orthorhombic Y2PdPt in Pmn21 by DFT-r2SCAN → real dielectric function ε_1(633 nm) -0.29, ε″(633 nm) 14
orthorhombic Y2InAl in Amm2 by DFT-r2SCAN → real dielectric function ε_1(633 nm) -2.0, ε″(633 nm) 13
orthorhombic Sc6Co2Si in Immm by DFT-r2SCAN → real dielectric function ε_1(633 nm) 1.4, ε″(633 nm) 22
V2Co2Au in P4/mbm by DFT-r2SCAN → real dielectric function ε_1(633 nm) 11, ε″(633 nm) 32
tetragonal LuRu2Si2 in I4/mmm by DFT-r2SCAN → real dielectric function ε_1(633 nm) 5.9, ε″(633 nm) 15
monoclinic Y4PdPS2 in P2/m by DFT-r2SCAN → real dielectric function ε_1(633 nm) 5.7, ε″(633 nm) 6.0
trigonal MoAlSi in P3212 by DFT-r2SCAN → real dielectric function ε_1(633 nm) 13, ε″(633 nm) 13
orthorhombic IrPtGe2 in Pmn21 by DFT-r2SCAN → real dielectric function ε_1(633 nm) 13, ε″(633 nm) 20
HfNb2Ir in F-43m by DFT-r2SCAN → real dielectric function ε_1(633 nm) -1.4, ε″(633 nm) 27
hexagonal Mg2MnNi3 in P63/mmc by DFT-r2SCAN → real dielectric function ε_1(633 nm) -6.8, ε″(633 nm) 21
orthorhombic FeCoNiPt in Pmmm by DFT-r2SCAN → real dielectric function ε_1(633 nm) -5.7, ε″(633 nm) 33
tetragonal Sc4PS3 in I4/mmm by DFT-r2SCAN → real dielectric function ε_1(633 nm) -2.0, ε″(633 nm) 2.0
orthorhombic Ca3Si5 in Fdd2 by DFT-r2SCAN → real dielectric function ε_1(633 nm) 4.9, ε″(633 nm) 15
BaAu3As in I4mm by DFT-r2SCAN → real dielectric function ε_1(633 nm) 2.4, ε″(633 nm) 17
Ta2NiTe5 in Cmcm by r2SCAN+rVV10 → real dielectric function ε_1(633 nm) 8.0, ε″(633 nm) 12
tetragonal CaPdAuGe2 in I-4m2 by DFT-r2SCAN → real dielectric function ε_1(633 nm) -2.5, ε″(633 nm) 10